When Zn3GaAlN4 (zinc gallium aluminum nitride) (Cc) is calculated with DFT (PBEsol), the shear modulus (Hill average) is 26.51 GPa, the Young's modulus (Hill average) is 73.03 GPa and the Poisson's ratio (Hill average) is 0.378.

We ran PET-MAD-S 1.6 (machine-learned potential) on IrAg2Zn8 (Immm) and found that its shear modulus (Hill average) is 25.13 GPa, its Young's modulus (Hill average) is 69.87 GPa, its Poisson's ratio (Hill average) is 0.390, its longitudinal speed of sound in a polycrystal is 3.825 km/s, its transverse speed of sound in a polycrystal is 1.625 km/s and its elastic Debye temperature is 222.9 K.

When LaRuSbO6 (P312) is calculated with MACE-MPA-0 (machine-learned potential), the shear modulus (Hill average) is 44.95 GPa, the Young's modulus (Hill average) is 120.3 GPa, the elastic constant C11 is 201.0 GPa, the elastic constant C12 is 107.5 GPa, the elastic constant C13 is 92.26 GPa and the elastic constant C33 is 149.8 GPa.

We ran MACE-MPA-0 (machine-learned potential) on intermetallic Ti2Pd2Ag (P4/mbm) and found that its shear modulus (Hill average) is 36.15 GPa, its Young's modulus (Hill average) is 98.82 GPa, its elastic constant C11 is 178.8 GPa, its elastic constant C12 is 109.1 GPa, its elastic constant C13 is 105.9 GPa and its elastic constant C33 is 132.2 GPa.